| Compound | Symmetry | System | Theory | Work function [eV] |
|---|---|---|---|---|
| FeCo₃Ge(001) | Cmcm | 5.9 Å film | DFT (r2SCAN) | 4.73 |